formula & system & functional & remark & Ga-H bond length, charge state +2 [Å] & harmonic Ga-H stretching-mode wavenumber (q = +2) [1/cm] & anharmonic gallium-hydrogen stretching wavenumber, charge +2 [1/cm] & harmonic ν̃(Ga–D) for defect charge +2 [1/cm] & anharmonic ν(Ga-D), q = +2 [1/cm] \\
\hline
V_O–2H complex near the Al2O3/GaN(0001) interface & 0.8 Å into the amorphous Al2O3 from interface 1, the Ga face, (0001), of GaN against Al2O3 & DFT-r2SCAN & one site in one model; this method missed its lab check & 1.653 & 1575 & 1541 & 1122 & 1104 \\